DFT results

When Hf diffusing interstitially in Ta$_5$N$_6$ (space group P6$_3$/mcm) is calculated with DFT-r2SCAN (remark: not checked against measurements; the ideal crystal is unstable in this method), the energy cost of the true interstitial over the most stable form, where it replaces a host atom on its site is 0.38 eV.